First-principles data

| Formula | System | Method | Remark | Adsorption energy (negative if bound) [eV] |
|---|---|---|---|---|
| tricarbonyl(1,3-cyclohexadiene)ruthenium adsorbed on amorphous SiO2 with 4.1 OH per nm² | coverage 0.69 per nm², intact | HSE06-D3//r2SCAN+rVV10 | the same calculation in r2SCAN+rVV10 missed its lab check; one small patch, and a learned potential made the glass; the surface is metastable, as it has a lower form | -1.04 |